Simulation summary

At the MACE-MPA-0 (machine-learned potential) level, trigonal Sb2GaAlN4 [#156] shows an energy of formation of -0.10 eV per atom.
At the MACE-MPA-0 (machine-learned potential) level, monoclinic ordered AlAs0.5Sb0.5 [#8] (Cm configuration, 61% heteroatomic pairs) shows an energy of formation of -0.30 eV per atom.
At the WC level, rhombohedral PbBaF6 [#166] (remark: doubtful: it includes the strain energy of another functional's geometry) shows an energy of formation of -2.74 eV per atom.
According to PET-OMat-S (machine-learned potential), Ni3Sn-type AlLa3 has an energy of formation of -0.20 eV per atom.
At the SCAN level, monoclinic ordered Mg0.25Zn0.75Se [#8] (remark: doubtful: it includes the strain energy of another functional's geometry) shows an energy of formation of -0.93 eV per atom.
According to PBEsol, orthorhombic Al3YLa2O9 [#65] has an energy of formation of -3.41 eV per atom.
At the MACE-MPA-0 (machine-learned potential) level, trigonal Nb2RuN3 [#164] shows an energy of formation of -0.43 eV per atom.
At the SevenNet-0 (machine-learned potential) level, hexagonal NbSiC2 [#186] shows an energy of formation of -0.06 eV per atom.